According to HSE06, an O vacancy with added F near the interface of SiO2 on the polar faces of Al0.25Ga0.75N (1.0 Å into the amorphous SiO2 from interface 1, the metal face, (0001), of Al0.25Ga0.75N against SiO2) (remark: one site in one model; this method missed its lab check) has an isotropic Ga-69 hyperfine coupling of the atom with the most spin (charge state 0) of 3442.7 MHz.
According to HSE06, an As vacancy near the interface of HfO2 on GaAs(110) (3.1 Å into the GaAs from interface 1, the upper (110) face of GaAs against HfO2, at a site bonded to 4 Ga) (remark: one site in one model; the defect moves or rebonds away from this site; this method missed its lab check) has an isotropic Ga-69 hyperfine coupling of the atom with the most spin (charge state -2) of 2169.0 MHz.